Computed values

CdHfScZn (#99) by PET-OMat-S (machine-learned potential) -> elastic constant C44 65.64 GPa, Poisson's ratio (Voigt–Reuss–Hill average) 0.346, polycrystalline longitudinal sound velocity 3.856 km s⁻¹, polycrystalline shear wave velocity 1.873 km s⁻¹, elastic-constant Debye temperature T_D 230.8 K
4H-CSi, initial symmetry P63mc by PET-OMAD-S (machine-learned potential) -> elastic constant C44 148.3 GPa, Poisson's ratio (Voigt–Reuss–Hill average) 0.175, calculated Vickers hardness (empirical relation) 26.71 GPa, polycrystalline longitudinal sound velocity 11.81 km s⁻¹, polycrystalline shear wave velocity 7.416 km s⁻¹, elastic-constant Debye temperature T_D 1115 K; vs expt.: C44 = 163 GPa (4H, 300 K), Poisson's ratio = 0.14 (4H), Knoop hardness = 23.98 GPa (4-layer polytype, ceramic, 300 g load, mixed 4H/6H, powder with 1.69 wt% O), longitudinal speed of sound = 13.5 km/s (4H), Debye temperature = 1300 K (4H, 300 K); CSi (phase not stated): transverse speed of sound = 7485 m/s, or 7.485 km/s (ceramic)
Al5N2As2Sb (R3m) by PET-OMAD-S (machine-learned potential) -> elastic constant C44 33.52 GPa, Poisson's ratio (Voigt–Reuss–Hill average) 0.331, polycrystalline longitudinal sound velocity 5.388 km s⁻¹, polycrystalline shear wave velocity 2.706 km s⁻¹, elastic-constant Debye temperature T_D 343.9 K
AlC₂Hf₄Zn (#187) by SevenNet-0 (machine-learned potential) -> elastic constant C44 48.91 GPa, Poisson's ratio (Voigt–Reuss–Hill average) 0.319, polycrystalline longitudinal sound velocity 4.335 km s⁻¹, polycrystalline shear wave velocity 2.236 km s⁻¹, elastic-constant Debye temperature T_D 291.1 K
Al₂LaSc (#225) by DFT (PBEsol) -> elastic constant C44 74.09 GPa, ħω_p (directional average) 3.517 eV, direction-averaged ρλ 22.07 10⁻¹⁶ Ω m², Poisson's ratio (Voigt–Reuss–Hill average) 0.236, polycrystalline longitudinal sound velocity 5.208 km s⁻¹, polycrystalline shear wave velocity 3.061 km s⁻¹
CuLaSi₃ (#107) by PET-MAD-S 1.6 (machine-learned potential) -> elastic constant C44 62.31 GPa, Poisson's ratio (Voigt–Reuss–Hill average) 0.315, polycrystalline longitudinal sound velocity 5.363 km s⁻¹, polycrystalline shear wave velocity 2.788 km s⁻¹, elastic-constant Debye temperature T_D 358.6 K
ilmenite-type GeMgO₃ by DFT (PBEsol) -> elastic constant C44 85.60 GPa, maximum zone-centre phonon frequency ω_max of the modelled cell 686.4 cm⁻¹, Poisson's ratio (Voigt–Reuss–Hill average) 0.264, polycrystalline longitudinal sound velocity 7.946 km s⁻¹, polycrystalline shear wave velocity 4.502 km s⁻¹, elastic-constant Debye temperature T_D 697.0 K; vs expt.: longitudinal speed of sound = 7.97 km/s (ilmenite structure, polycrystal), transverse speed of sound = 4.21 km/s (ilmenite structure, polycrystal)
AlAsSeSi (#156) by PET-MAD-S 1.6+D3(BJ) (machine-learned potential) -> elastic constant C44 12.49 GPa, Poisson's ratio (Voigt–Reuss–Hill average) 0.231